Simulation summary

r²SCAN run on ordered KCuSe0.25S0.75 (Imm2, No. 44), +2.4% biaxial strain parallel to (010) finished: V/N = 22.9 Å³/atom
HSE06 run on InAl3N3Sb (Pm) finished: density of states within about 0.2 eV of the Fermi energy = 0.116 states/eV per atom
SevenNet-l3i5 (machine-learned potential) run on Ti3Ir2NiInAl2 (Amm2, No. 38) finished: compression modulus = 153 GPa
r²SCAN run on YTlSe2 (P6_3/mmc, No. 194), -1% biaxial strain parallel to (0001) (remark: without LO-TO splitting) finished: highest optical phonon frequency at Γ = 234 cm-1
PBEsol run on SnSi5 (Imm2, No. 44) finished: calculated smallest direct gap = 0.474 eV
r²SCAN run on Ge3HfO8 (P2/m, No. 10) (remark: without LO-TO splitting) finished: highest optical phonon frequency at Γ = 843 cm-1
r²SCAN+D3(BJ) run on WVMo2S8 (P-6m2, No. 187) finished: V/N = 17.8 Å³/atom
r²SCAN run on MgCu2GeSe3Te (Cm, No. 8) finished: mass per unit volume = 5.094 g/cm3, average nearest-neighbor distance ⟨d_NN⟩ = 2.453 Å, lattice parameter a = 8.263 Å, cell length b = 8.238 Å, c-axis length = 6.949 Å, conventional unit-cell parameter β = 125.8 degrees
HSE06 run on YIn3O6 (R3, No. 146) finished: E_form = -2.12 eV per atom
r²SCAN run on ordered SrMgAuSi1.5Ge0.5 (C2, No. 5) finished: density of states within about 0.2 eV of the Fermi energy = 0.236 states/eV per atom
r²SCAN run on Hg2Be4S3Se3 (P3m1) finished: lattice parameter a = 3.755 Å, c-axis length = 18.98 Å, mass per unit volume = 5.522 g/cm3, average nearest-neighbor distance ⟨d_NN⟩ = 2.199 Å
DD-PBE0 run on FrLi3S2 (P-3m1, No. 164), +2% biaxial strain in (10-10), no Poisson relaxation finished: calculated E_g = 4.95 eV
PBEsol run on ordered Rb0.5Cs0.5Au2P (I-4m2, No. 119) finished: CBM effective mass = 0.15 m0
SCAN+rVV10 run on PoAlGaTe4 (I-4) finished: hole effective mass (harmonic mean over directions) = 0.917 m0
PBEsol run on SrPdIn (P-6m2, No. 187) finished: elastic stiffness c13 = 33.05 GPa, elastic stiffness c33 = 41.15 GPa, elastic stiffness c44 = 20.83 GPa, direction-averaged Drude plasma frequency = 5.353 eV, ħω_p,ab = 5.805 eV, c-axis unscreened plasma energy = 4.308 eV
PET-OMat-S (machine-learned potential) run on monoclinic tungstia (P2_1/c, No. 14) (remark: doubtful; without LO-TO splitting) finished: highest optical phonon frequency at Γ = 1012 cm-1